pristine Pd(111), surface Pd atom (bonded to 9 Pd, and to C of the adsorbate; 0.2 Å above the adsorbate-free surface's top heavy atom; one of 2 alike) beside reacted GaMe3 (split into CH3Ga (on Pd) and 2 × CH3 (on Pd)), coverage 0.95 × 10¹⁴ cm⁻² by r2SCAN ΔSCF on r2SCAN+rVV10 geometries (remark: its lab check passed, but had no case like this; other products may be lower) => Pd 3d5/2 BE (vs. E_F, one-point calibration to experiment) 335.90 eV, Pd 3d5/2 chemical shift referenced to the substrate's own Pd 3d5/2 line 0.81 eV, Pd 3d5/2 core-level shift excluding final-state screening, relative to the same line of the substrate 0.31 eV, ΔBE_final(Pd 3d5/2) vs. substrate peak 0.50 eV